DFT results

When adsorbed SiOCH(CH3)2 on Si/Ti-terminated Ti5Si3(0001) is calculated with rev-vdW-DF2 (remark: the program warned about an electronic state), the shortest O–Ti bond length between adsorbate and surface is 2.08 Å, the shortest Si–Ti bond length between adsorbate and surface is 2.41 Å, the nearest-neighbor distance from adsorbate Si to surface Si is 2.82 Å, the carbon–carbon bond length in the adsorbate is 1.52 Å, the adsorbate C–O bond length is 1.47 Å and the adsorbate O–Si bond length is 1.74 Å.